Ga₆PSb₃As₂ (C2, #5) was studied in r2SCAN, where its volume per atom equals 25.2 Å3/atom.
Within r2SCAN, Pu4SbP3 (Pm-3m) is found to have a volume per atom of 25.2 Å3/atom.
Within r2SCAN+rVV10, the Ca-Ir-Ru-Au compound Ca₂Ir₂RuAu (C2/m, #12) is found to have a volume per atom of 18.2 Å3/atom.
Within MACE-MPA-0 (machine-learned potential), the potassium copper phosphide K₄CuP₂ (R-3m, #166) is found to have a volume per atom of 34.0 Å3/atom.
Within PBEsol, Zr3TiGe2 (Fmm2) is found to have a volume per atom of 18.6 Å3/atom.
the V-Cr-Rh compound VCr₂Rh₅ (I4/mmm, #139) was studied in PBEsol, where its volume per atom equals 13.0 Å3/atom.
the V-Cr-Mn compound V₄CrMn (P4/mmm, #123) was studied in MACE-MPA-0 (machine-learned potential), where its volume per atom equals 12.5 Å3/atom.
Within SevenNet-0 (machine-learned potential), the Co-Ni-In compound CoNi₅In₂ (I4/mmm, #139) is found to have a volume per atom of 13.1 Å3/atom.
Within r2SCAN, the Al-Ta-Nb-W compound AlTaNbW₅ (Pm, #6) is found to have a volume per atom of 16.3 Å3/atom.
the Nb-V-Ir-Au compound Nb₅VIrAu (Pmm2, #25) was studied in PBEsol, where its volume per atom equals 16.5 Å3/atom.
Pd2PTe3 (P-3m1) was studied in PBEsol, where its volume per atom equals 22.1 Å3/atom.
the Ta-Mo compound Ta₄Mo₅ (I4/mmm, #139) was studied in PBEsol, where its volume per atom equals 16.2 Å3/atom.
Within HSE06, Zn₄Sn₃SiP₈ (C2, #5) is found to have a volume per atom of 21.8 Å3/atom.
Within EAM (force field), the Co-Pd-Ni-Pt compound Co₂Pd₄NiPt (Pm, #6) is found to have a volume per atom of 13.4 Å3/atom.
Within MACE-MPA-0 (machine-learned potential), InB₃N₄ (P3m1, #156) (remark: doubtful: it relaxed to a cell whose proportions differ from the given one's by over 8%) is found to have a volume per atom of 8.1 Å3/atom.
Sn₆As₂PSe₆ (C2/m, #12) was studied in rev-vdW-DF2, where its volume per atom equals 25.2 Å3/atom.